[HISS] Cd4ZnS4Te in Imm2, neutral S vacancy defect (site 4 of 4), 30-site supercell: calculated maximum bandgap in the neighbourhood of the Fermi energy = 1.426 eV, calculated occupied-unoccupied gap = 1.426 eV
[HSE06 hybrid DFT] LaPbO2Cl in P2_1/m, Zr-on-La substitution, on 1 of 6 sublattice sites: calculated maximum bandgap in the neighbourhood of the Fermi energy = 3.900 eV, calculated occupied-unoccupied gap = 0.000 eV
[DD-RSH-CAM] Na2ZrTeO6 in R-3, In-on-Zr substitution, on 1 of 4 sublattice sites: calculated maximum bandgap in the neighbourhood of the Fermi energy = 4.677 eV, calculated occupied-unoccupied gap = 0.000 eV
[HSE06 hybrid DFT] tetragonal BaO2 in I4/mmm, Gd-on-Ba substitution, on 1 of 8 sublattice sites (remark: doubtful): calculated maximum bandgap in the neighbourhood of the Fermi energy = 2.921 eV
[r²SCAN+D3(BJ)-ATM] MgBiO3 in R3, Li substituting for Mg (site 1 of 2), 1 in 8: calculated maximum bandgap in the neighbourhood of the Fermi energy = 1.092 eV, calculated occupied-unoccupied gap = 0.000 eV
[HSE06 hybrid DFT] Bi2Sb2S3Te3, two-dimensional crystal: calculated maximum bandgap in the neighbourhood of the Fermi energy = 1.119 eV, calculated occupied-unoccupied gap = 1.119 eV
[HSE06 hybrid DFT] CdHgTe2 in Pm: calculated maximum bandgap in the neighbourhood of the Fermi energy = 0.587 eV, calculated occupied-unoccupied gap = 0.587 eV
[r²SCAN+rVV10] Cu2MnSiS4 in I-42m: calculated maximum bandgap in the neighbourhood of the Fermi energy = 1.186 eV, calculated occupied-unoccupied gap = 1.186 eV
[HSE06 hybrid DFT] Ga3PAs2 in C222, Sn substituting for Ga (next to 2 As and 2 P), 8.33% Sn: calculated maximum bandgap in the neighbourhood of the Fermi energy = 1.302 eV, calculated occupied-unoccupied gap = 0.000 eV
[HISS] Zr3TiS8, two-dimensional crystal: calculated maximum bandgap in the neighbourhood of the Fermi energy = 2.012 eV, calculated occupied-unoccupied gap = 2.012 eV
[HSE06 hybrid DFT] In2GaAlTe4 in I-42m, neutral Ga interstitial, 32-site supercell: calculated maximum bandgap in the neighbourhood of the Fermi energy = 0.223 eV, calculated occupied-unoccupied gap = 0.000 eV
[r2SCAN meta-GGA] AuGaSe2 in P4_2/m: calculated maximum bandgap in the neighbourhood of the Fermi energy = 2.457 eV, calculated occupied-unoccupied gap = 2.457 eV
[HSE06+D3(BJ)] 2H-MoSe2 in P6_3/mmc, Zr-on-Mo substitution, on 1 of 8 sublattice sites: calculated maximum bandgap in the neighbourhood of the Fermi energy = 0.791 eV, calculated occupied-unoccupied gap = 0.000 eV [observed: MoSe2 (P63/mmc): band gap = 1.1 eV (n-type)]
[DFT-LDA] Bi2O2Se in I4/mmm: calculated maximum bandgap in the neighbourhood of the Fermi energy = 0.368 eV, calculated occupied-unoccupied gap = 0.368 eV
[evGW0@r²SCAN] Tl2CuAsO4 in P21, P substituting for As, 1 in 4: calculated maximum bandgap in the neighbourhood of the Fermi energy = 3.263 eV, calculated occupied-unoccupied gap = 3.263 eV
[PBEsol+D3(BJ)] Ca4Mg3H14 in P-62m, neutral Ca-on-Mg antisite, 63-atom cell: calculated maximum bandgap in the neighbourhood of the Fermi energy = 2.763 eV, calculated occupied-unoccupied gap = 2.763 eV